Computed values

At the DFT-PBE level, NaLiP2F12 (R-3m) (on the lattice of NaLiSb2F12) shows a calculated smallest direct gap of 6.530 eV.